vacuum-separated ZrO2 (001) slab containing 6 cation planes and constructed from the non-centrosymmetric orthorhombic structure (space group Pca2_1), polar axis c, at -3% biaxial strain, with 1 × (OH⁻ added on the positive face and H⁺ added on the negative face) per 25 Å² cell; r²SCAN+rVV10 (remark: not checked against measurements); E_surf (mean of both faces, relative to the equally strained crystal and free H2O at 0 K): 1.42 J m-2; energy relative to the bulk monoclinic (P21/c) phase without strain and free H2O at 0 K: 499.1 meV per cation; bulk energy difference ΔE (equally strained parent crystal minus unstrained monoclinic P21/c): 128.3 meV per cation
vacuum-separated HfO2 (001) slab containing 3 cation planes and constructed from the non-centrosymmetric orthorhombic structure (space group Pca2_1), polar axis c, with 1 × (OH⁻ added on the positive face and H⁺ added on the negative face) per 26 Å² cell; r²SCAN+rVV10 (remark: not checked against measurements); E_surf (mean of both faces, relative to the crystal and free H2O at 0 K): 1.55 J m-2; excess energy over the bulk monoclinic (P21/c) polymorph and free H2O molecules at 0 K: 888.9 meV per cation; E(parent bulk) − E(monoclinic P21/c bulk): 44.8 meV per cation; ΔE_rxn per pair of charges added to the faces (clean-slab reference, H2O consumed, exothermic if negative): -3.745 eV
a free-standing (210) film of 7 cation layers cut from antipolar orthorhombic (Pbca) Hf0.5Zr0.5O2, indexed on a 10.0 × 5.2 × 5.1 Å cell, Hf and Zr in alternate planes, bare; PBEsol on r²SCAN+rVV10 geometries (remark: not checked against measurements); E_surf (mean of both faces): 1.67 J m-2; energy with respect to the bulk monoclinic (P21/c) phase: 587.7 meV per cation; E(parent bulk) − E(monoclinic P21/c bulk): 41.1 meV per cation; absolute electrostatic potential energy difference between the vacuum regions on either side of the slab: 0.24 eV